Simulation summary

Formula  Symmetry  Case  Theory  Remark  Result
In2 S1  Pn-3m, no. 224  -  DFT-PBE  -  density of states within about 0.2 eV of the Fermi level 0.950 states/eV per atom
ordered Si0.5Ge0.25Sn0.25  Pmm2, no. 25  +4.5% shear strain between [100] and [001]  PET-MAD-S 1.6 (machine-learned potential)  without LO-TO splitting  top optical phonon 458 cm-1